When Vac(Se)⁰ (site 1 of 4) in HfZr₂TaSe₈ [No. 12] (24 atoms/cell) is calculated with r2SCAN+D3(BJ), the mean outward displacement of first-shell atoms from the defect site is 0.352 Å and the maximum host-atom displacement is 0.512 Å.

We ran DFT (PBEsol) on a neutral Te vacancy (3-fold site) in Ca2NiTe4O10Cl2 [P-1] (38-atom cell) and found that its mean outward displacement of first-shell atoms from the defect site is 0.263 Å and its maximum host-atom displacement is 0.650 Å.